Calculated properties

When hexagonal wurtzite Zn0.67Mg0.33O with 4.17% anion-site S doping (zero stress, one Zn32Mg16O46S2 special quasirandom structure (SQS)) is calculated with r2SCAN+rVV10, the average QTAIM atomic charge of Zn is 1.26 e, the average QTAIM atomic charge of Mg is 1.74 e, the average QTAIM atomic charge of O is -1.43 e and the average QTAIM atomic charge of S is -1.02 e.
When h-BN-like layered hexagonal ZnO (layers held flat) (in-plane lattice fixed to that of wurtzite (0001) at -1% biaxial strain) is calculated with r2SCAN+rVV10, the average QTAIM atomic charge of Zn is 1.31 e and the average QTAIM atomic charge of O is -1.31 e.
We ran r2SCAN+rVV10 on wurtzite ZnO with Na on 4.17% of the cation sites and compensating vacancies on 2.08% of the O sites (stress-free, one quasi-random Zn46Na2O47 cell) and found that its average QTAIM atomic charge of Zn is 1.28 e, its average QTAIM atomic charge of Na is 0.86 e and its average QTAIM atomic charge of O is -1.29 e.
We ran r2SCAN+rVV10 on calcium-doped wurtzite ZnO (8.33% of cation sites) ((0001) film, εxx = εyy = +3%, single SQS cell (Zn44Ca4O48)) and found that its average QTAIM atomic charge of Zn is 1.28 e, its average QTAIM atomic charge of Ca is 1.55 e and its average QTAIM atomic charge of O is -1.31 e.
When Hf0.5Zr0.5O2 in the tetragonal P42/nmc structure with Zn replacing 3.12% of the cations, charge-balanced by vacancies on 1.56% of the O sites (zero stress, one Zr16Hf15ZnO63 special quasirandom structure (SQS)) is calculated with r2SCAN+rVV10, the average QTAIM atomic charge of Zn is 1.36 e, the average QTAIM atomic charge of Hf is 2.73 e, the average QTAIM atomic charge of Zr is 2.70 e and the average QTAIM atomic charge of O is -1.36 e.
When strontium-doped wurtzite ZnO (16.7% of cation sites) (zero stress, one Zn40Sr8O48 special quasirandom structure (SQS)) is calculated with r2SCAN+rVV10, the average QTAIM atomic charge of Zn is 1.27 e, the average QTAIM atomic charge of Sr is 1.55 e and the average QTAIM atomic charge of O is -1.31 e.
When sphalerite-structure ZnO:Sr (8.33 at.% of cations) (zero stress, one Zn44Sr4O48 special quasirandom structure (SQS)) is calculated with r2SCAN+rVV10, the average QTAIM atomic charge of Zn is 1.27 e, the average QTAIM atomic charge of Sr is 1.54 e and the average QTAIM atomic charge of O is -1.29 e.
When Mg-doped rocksalt ZnO with 8.33% of the cation sites substituted (zero stress, one Zn44Mg4O48 special quasirandom structure (SQS)) is calculated with r2SCAN+rVV10, the average QTAIM atomic charge of Zn is 1.33 e, the average QTAIM atomic charge of Mg is 1.75 e and the average QTAIM atomic charge of O is -1.37 e.
We ran r2SCAN+rVV10 on polar orthorhombic (Pca21) ZrO2 with Zn on 3.12% of the cation sites and W on 3.12% of the cation sites (stress-free, one quasi-random Zr30ZnWO64 cell) and found that its average QTAIM atomic charge of Zn is 1.41 e, its average QTAIM atomic charge of Zr is 2.69 e, its average QTAIM atomic charge of W is 3.14 e and its average QTAIM atomic charge of O is -1.33 e.
When HfO2 (Pbcn, SG 60) with zinc at 9.38% of cation sites, charge neutrality being kept by oxygen vacancies at 4.69% of oxygen sites (zero stress, one Hf29Zn3O61 special quasirandom structure (SQS)) is calculated with r2SCAN+rVV10, the average QTAIM atomic charge of Zn is 1.37 e, the average QTAIM atomic charge of Hf is 2.72 e and the average QTAIM atomic charge of O is -1.36 e.
We ran r2SCAN+rVV10 on Be-doped rocksalt ZnO with 16.7% of the cation sites substituted (zero stress, one Zn40Be8O48 special quasirandom structure (SQS)) and found that its average QTAIM atomic charge of Zn is 1.33 e, its average QTAIM atomic charge of Be is 1.76 e and its average QTAIM atomic charge of O is -1.40 e.
When wurtzite ZnO with Ca on 25% of the cation sites (stress-free, one quasi-random Zn36Ca12O48 cell) is calculated with r2SCAN+rVV10, the average QTAIM atomic charge of Zn is 1.27 e, the average QTAIM atomic charge of Ca is 1.53 e and the average QTAIM atomic charge of O is -1.33 e.